First-principles data

[DFT-PBE] Sc3InAlN5 [Imm2] (remark: doubtful): CBM effective mass = 0.41 m0
[DFT-PBE] O5STi [Pnma] (remark: doubtful): CBM effective mass = 1.11 m0
[DFT (LDA)] Bi2Mg2O7 [C2/m]: CBM effective mass = 0.20 m0
[LDA+U] ordered Sn0.5Si0.5O2 [F-43m]: CBM effective mass = 0.48 m0
[GLLB-SC] ordered W0.5Mo0.5Se2 [P-6m2]: CBM effective mass = 0.50 m0
[DFT-r2SCAN] Sr2HfTiO6 [Amm2]: CBM effective mass = 2.42 m0
[DFT-PBE] O4SiTi [P2], +3% (010) biaxial strain (remark: doubtful): CBM effective mass = 6.22 m0
[DFT-PBE] AlBGaP3 [P3m1] (remark: doubtful): CBM effective mass = 0.24 m0